First-principles data

## Sc2Pd3Sn (P-3m1)
r²SCAN results
average imaginary part of the interband relative permittivity (800–2500 nm): 42